Computed values

PBE0@PBE predicts that zinc-blende ZnO (ε_biax = +2% in the (001) plane) has a computed smallest direct gap of 3.080 eV. As measured, unstrained ZnO (zinc blende, F-43m) has a band gap of 3.27 eV.